With DFT (LDA), we obtain for cubic TaC (+3% uniaxial deformation along [110]) a calculated band gap of 0.0 eV.
Calculations on CdHg6Se5Te2 in R3m with DFT-PBEsol yield a K0 of 48 GPa.
Calculations on Tl2AgRhH6 in P-3m1 with DFT-PBEsol yield a wavenumber of the lowest-lying optical phonon at the Brillouin zone centre (negative if imaginary) of -171.7 cm⁻¹, a mean high-frequency relative permittivity of 8.493 and a direction-averaged n(0) of 2.914.
With HLE17, we obtain for GaAl3BAs5 in R3m an average electron effective mass of 0.08 m_0.
Calculations on Cs2KInI4 in P2/m with DFT-r2SCAN yield a mass density of 3.783 g/cm3, a mean nearest-neighbour (NN) spacing of 3.638 angstrom, a cell parameter a of 9.064 angstrom, a b of 5.223 angstrom, a c lattice constant of 9.109 angstrom and an interaxial angle β in the conventional cell of 109.3 °.
Calculations on PdNi2ZnCd2 in I4mm with SevenNet-0 (machine-learned potential) yield a K0 of 124 GPa.
With Stillinger-Weber (force field), we obtain for Cd3Zn2S4Te in Imm2 a volume per atom of 24 Å^3/atom.
Calculations on GaInNAs in Pmn21 (-2% biaxial strain in the (001) plane) with r2SCAN+SOC yield a volume per atom of 18 Å^3/atom.